First-principles data

VASP (PBEsol) run on ZnTe doped to 10^18.3 cm⁻³ with arsenic and grown at 700 °C with the anion chemical potential a fraction 0.25 of the way from the anion-poor to the anion-rich limit (remark: in holes, at the solubility limit) finished: log₁₀(doping limit/cm⁻³) = 20.12
r²SCAN run on tetragonal LaMgSnSb (P4/nmm) finished: ρ_calc = 5.95 g cm⁻³, formation energy ΔEcp relative to the most competing phases = 75 meV per atom, energy of cohesion = 3.64 eV/atom, N(EF) = 0.27 per eV per atom
VASP (RPBE) run on Pt/Ir(111), 150 °C finished: lowest exchange energy Eex with the second layer = 0.46 eV, desorption temperature T_des = 310 K, fractional surface coverage (θ) of CO = 0.23 ML
r2SCAN+rVV10 run on BaSnS3 (Pnma), (111) surface finished: γ_surf = 0.60 J/m²
r²SCAN run on LaRh6Si4 (P-6m2) finished: ρ_calc = 8.88 g cm⁻³, formation energy ΔEcp relative to the most competing phases = -26 meV per atom, energy of cohesion = 6.03 eV/atom, N(EF) = 0.34 per eV per atom
r2SCAN+rVV10 run on CuCdI3 (P-31m) finished: ρ_calc = 5.69 g cm⁻³, formation energy ΔEcp relative to the most competing phases = 29 meV per atom, energy of cohesion = 2.44 eV/atom
HSE06 defect energies in mass-action equilibrium run on GaSe doped to 10^18.35 cm⁻³ with phosphorus and grown at 900 °C with the anion chemical potential a fraction 1 of the way from the anion-poor to the anion-rich limit finished: log₁₀(p/cm⁻³) = 15.92, base-10 logarithm of the compensating charge per cubic centimeter = 15.67
Quantum ESPRESSO (PBE) run on 20 µm 4H-BAs drift layer doped at 3.7×10¹⁵ cm⁻³ finished: breakdown voltage = 571 V, E_max at breakdown = 0.861 MV/cm, field required for an electron-initiated impact ionization coefficient of 10⁴/cm = 1.11 MV/cm, e⁻ drift velocity at breakdown = 0.859 10⁷ cm/s